Simulation summary

Within r2SCAN+rVV10, a surface Ge atom (bonded to 3 Ge, and to Ru of the adsorbate; 0.3 Å below the adsorbate-free surface's top heavy atom) beside intact adsorbed RuCp2 on pristine p(2×2)-reconstructed Ge(100) with buckled dimers (at a coverage of 0.78/nm²) (remark: partly dissociated, with a bond stretched by over 18%) is found to have a lower end of the Ge–Ge bond-length range of 2.44 Å, a longest Ge-Ge bond distance of 2.47 Å and a Ge–Ru bond length to the adsorbate of 2.51 Å.